tetragonal CuHg2InSe4 (I-42m, no. 121) was studied in r²SCAN+rVV10, where its ρ equals 7.01 g/cm³, its energy relative to the most stable decomposition products equals 11 meV atom⁻¹ and its atomization energy per atom equals 2.77 eV atom⁻¹.
Within r2SCAN, orthorhombic ordered CdSe0.75S0.25 (Pmn21, no. 31) is found to have a ρ of 5.34 g/cm³, an energy relative to the most stable decomposition products of 2 meV atom⁻¹ and an atomization energy per atom of 2.63 eV atom⁻¹.
Within r2SCAN, monoclinic BiInS2 (P21/m, no. 11) is found to have a ρ of 5.97 g/cm³, an energy relative to the most stable decomposition products of 19 meV atom⁻¹ and an atomization energy per atom of 3.20 eV atom⁻¹.
monoclinic MnPt5 (C2/m, no. 12) was studied in r2SCAN, where its ρ equals 18.84 g/cm³, its atomization energy per atom equals 5.59 eV atom⁻¹ and its density of states at the Fermi level equals 1.051 per eV per atom.
monoclinic ordered Zr0.5Ti0.5Te2 (P2/m, no. 10) was studied in r²SCAN+rVV10, where its ρ equals 6.15 g/cm³, its energy relative to the most stable decomposition products equals 15 meV atom⁻¹, its atomization energy per atom equals 4.39 eV atom⁻¹ and its density of states at the Fermi level equals 0.33 per eV per atom.
Y2Au3Cd3 (R3m) was studied in r2SCAN, where its ρ equals 10.82 g/cm³, its energy relative to the most stable decomposition products equals 18 meV atom⁻¹, its atomization energy per atom equals 3.33 eV atom⁻¹ and its density of states at the Fermi level equals 0.50 per eV per atom.
tetragonal AgHg2AlSe4 (I-42m, no. 121) was studied in r2SCAN, where its ρ equals 6.55 g/cm³, its energy relative to the most stable decomposition products equals 8 meV atom⁻¹ and its atomization energy per atom equals 2.68 eV atom⁻¹.
monoclinic NaFeAs2O7 (P21/c, no. 14) was studied in r²SCAN+U, where its ρ equals 3.99 g/cm³ and its energy relative to the most stable decomposition products equals -9 meV atom⁻¹.
triclinic La4MgMo2O12 (P-1, no. 2) was studied in r²SCAN+U, where its ρ equals 6.66 g/cm³ and its energy relative to the most stable decomposition products equals 21 meV atom⁻¹.
monoclinic CuCdAlS3 (Cm, no. 8) was studied in r2SCAN, where its ρ equals 4.05 g/cm³, its energy relative to the most stable decomposition products equals 28 meV atom⁻¹ and its atomization energy per atom equals 3.79 eV atom⁻¹.
tetragonal RbBa23Sr8O32 (P4/mmm, no. 123) was studied in r2SCAN, where its ρ equals 5.69 g/cm³, its energy relative to the most stable decomposition products equals 46 meV atom⁻¹, its atomization energy per atom equals 5.10 eV atom⁻¹ and its density of states at the Fermi level equals 0.24 per eV per atom.
Within r²SCAN+rVV10, rhombohedral NaCSO3F3 (R-3, no. 148) is found to have a ρ of 2.35 g/cm³, an energy relative to the most stable decomposition products of 133 meV atom⁻¹ and an atomization energy per atom of 4.32 eV atom⁻¹.
BaAg2Zn3 (Cmcm) was studied in r2SCAN, where its ρ equals 7.08 g/cm³, its energy relative to the most stable decomposition products equals 34 meV atom⁻¹, its atomization energy per atom equals 2.23 eV atom⁻¹ and its density of states at the Fermi level equals 0.46 per eV per atom.
Within r²SCAN+rVV10, tetragonal ordered Mg0.6Hg0.4Se (I-4m2, no. 119) is found to have a ρ of 5.31 g/cm³, an energy relative to the most stable decomposition products of 32 meV atom⁻¹ and an atomization energy per atom of 3.00 eV atom⁻¹.
cubic YZn2 (Fd-3m, no. 227) was studied in r²SCAN+rVV10, where its ρ equals 6.56 g/cm³, its energy relative to the most stable decomposition products equals 66 meV atom⁻¹, its atomization energy per atom equals 2.95 eV atom⁻¹ and its density of states at the Fermi level equals 0.51 per eV per atom.
Sr12Co10O27 (P1) was studied in r2SCAN, where its ρ equals 5.36 g/cm³, its energy relative to the most stable decomposition products equals -1 meV atom⁻¹ and its atomization energy per atom equals 5.18 eV atom⁻¹.